Calculated properties

HfNb2N3 (space group No. 164)
functional: LDA (VWN)
density of states within about 0.2 eV of the Fermi level: 0.421 states/eV per atom

ordered CsCuCl1.5I1.5 (space group No. 8)
functional: AM05+U
density of states within about 0.2 eV of the Fermi level: 0.364 states/eV per atom
spin polarisation near the Fermi level: -48.66 %
largest spin moment on one atom: 0.391 μB